DFT results

Crystal; Space group; Case; Theory; Remark; Lowest plasmon energy (best-conducting or mean polarization) [eV]
TlHf2N3; R-3m; -; r²SCAN+rVV10, for the best-conducting or the mean polarisation; -; 14.90
Li2MgGa3; R-3m; -; r²SCAN, for the best-conducting or the mean polarisation; above a zero of ε1 at 1.00 eV that is too damped to count; 13.54
PdPb; Pm-3m; wavelength: 800, thickness: 10; PBEsol, for the best-conducting or the mean polarisation; -; 10.66
Hg4ZrCl5; Cmmm; -; r²SCAN+D4, for the best-conducting or the mean polarisation; -; 3.31
Ta3O7; I-4m2; -; r²SCAN+rVV10, for the best-conducting or the mean polarisation; -; 1.99
CsBr3F; P4/mmm; -; r²SCAN, for the best-conducting or the mean polarisation; -; 2.30
Y2Mo3Sn4; P2_1/c; wavelength: 190, thickness: 10; r²SCAN, for the best-conducting or the mean polarisation; above a zero of ε1 at 0.11 eV that is too damped to count; 16.64
KBi; Imma; -; r²SCAN, for the best-conducting or the mean polarisation; above a zero of ε1 at 0.63 eV that is too damped to count; 3.66